Crystal, Symmetry, Case, Functional, Remark, Formation energy with Fermi level in mid gap [eV]
Ruddlesden-Popper Sr2HfO4, I4/mmm, "interstitial Sr, in the growth that favours it most", r2SCAN with HSE06 band edges, "further charges may be stable; The perfect crystal gains by a distortion that a defect or a carrier set off in another calculation, so it is probably unstable at 0 K, and these numbers are for the undistorted form", 0.26
MgS, "R3m, rhombohedral", "vacant S site, 3a site (0, 0, 0.31), most favorable growth conditions for the defect", r2SCAN with HSE06 band edges, -, 1.18
PbBaF6, "R-3, rhombohedral", "vacant F site, in the growth environment that most promotes this defect", r2SCAN with HSE06 band edges, -, 0.60
CaTe3O8, C2/c, "Cl on O's site, site 8f at 0.1 0.24 0.12, in the growth that favours it most", r2SCAN with HSE06 band edges, -, 1.93
Ca2Mg(PO4)2·2H2O, "P-1, triclinic", "N on the O site, 2i site at (0.07, 0.95, 0.28), under the growth conditions most favorable for the defect", r2SCAN with HSE06 band edges, -, 3.14
MgCN2, "R-3m, rhombohedral", "Zn on the Mg site, in the growth environment that most promotes this defect", r2SCAN with HSE06 band edges, -, 1.75
NdKS2, "R-3m, rhombohedral", "vacant K site, in the growth environment that most promotes this defect", r2SCAN+rVV10 with HSE06 band edges, further charges may be stable, 0.70
alpha-BeI2, -, "Cu on the Be site, chemical potentials set by the host's decomposition products", r2SCAN+rVV10 with HSE06 band edges, -, 1.52
CsN2H5, "Pnma, orthorhombic", "interstitial Li, chemical potentials set by the host's decomposition products", r2SCAN with HSE06 band edges, -, 0.36
diamond-cubic Ge, "Fd-3m, cubic", "substitutional Ru, in the growth environment that most promotes this defect", r2SCAN with HSE06 band edges, further charges may be stable, 1.93
Nb2O14S3, "Pna2_1, orthorhombic", "interstitial Li, in the growth environment that most promotes this defect", r2SCAN with HSE06 band edges, -, -0.25
2H-MoS2, P63/mmc, "Br on S's site, in the growth that favours it most", r2SCAN+rVV10 with HSE06 band edges, -, 1.33
In4AsP3, P-43m, "S on P's site, in the growth that favours it most", r2SCAN+rVV10 with HSE06 band edges, further charges may be stable, -0.09
SrZn2As2O8, "P2_1/c, monoclinic", "F on the O site, Wyckoff 4e, fractional coordinates (0.42, 0.21, 0.57), defect formation energy minimized over allowed chemical potentials", r2SCAN with HSE06 band edges, -, 0.96
InBiTeS2, "P2_1/m, monoclinic", "Sn on the In site, in the growth environment that most promotes this defect", r2SCAN+rVV10 with HSE06 band edges, -, 0.01
wurtzite-derived BeSiN2, -, "Fe on the Be site, in the growth environment that most promotes this defect", r2SCAN with HSE06 band edges, -, 2.03